{"formula": "O interstitial at the asymmetric 77° (9 -5 -4 -3)/(-3 8 -5 -7) grain boundary in hcp Ru", "case": "stability rank 73 (of 116 sites, from the most stable down) by ML interatomic potential, 1.09 solute atoms per nm² of area", "xc": "DFT-r2SCAN", "shortest O-Ru contact [Å]": 1.91, "QTAIM (Bader) atomic charge of the O solute [e]": -0.98, "Voronoi volume of the oxygen solute atom [Å3]": 10.0}